DFT (PBE) run on Ni2MnTl in Fm-3m finished: ΔE_f = 0.2 eV/atom
DFT (PBE) run on MgHgZn2Te4 in Cm finished: ΔE_f = -0.5 eV/atom
r2SCAN meta-GGA run on SnSi4Ge5 in I-4m2 finished: ΔE_f = 0.1 eV/atom
PET-OMAD-S (machine-learned potential) run on In4N3P in P-43m finished: ΔE_f = 0.1 eV/atom
DFT (PBEsol) run on Mg5CuO6 in Cm finished: ΔE_f = -2.3 eV/atom
DFT-LDA run on TaVWC3 in Imm2 (remark: doubtful: it includes the strain energy of another functional's geometry) finished: ΔE_f = -0.4 eV/atom
PW91 run on NbSiC2 in R3m (remark: doubtful: it includes the strain energy of another functional's geometry) finished: ΔE_f = 0.1 eV/atom
PBE+U run on K4Na2Mn2O7 in P2_1/c finished: ΔE_f = -1.7 eV/atom